Calculated properties

r2SCAN with HSE06 band edges gives Zr substituting for Li in ferroelectric LN in #161 (remark: a further charge may be stable) a highest stable charge of 3 e and a lowest stable charge of 2 e.